DFT results

When solid Mo(C8H12Ge)(CO)3 (C8H12Ge has SMILES [CH2-][Ge]([CH3])([CH3])[c]1cc[cH-]c1) (molecular crystal, SG P-1, 4 f.u./primitive cell) is calculated with rev-vdW-DF2 (remark: this method missed its lab check on differences between like compounds; this functional's sublimation energies depend on the pseudopotentials), the electronic sublimation energy (no vibrational corrections) is 100.6 kJ/mol, the approximate solid-to-gas enthalpy change at 298 K (static energy change − 2RT) is 95.7 kJ/mol, the E_coh (relative to isolated molecules at the in-crystal geometry) is 103.2 kJ/mol and the energy of the gas-phase optimised molecule relative to the isolated molecule in its crystal conformation is -2.6 kJ/mol.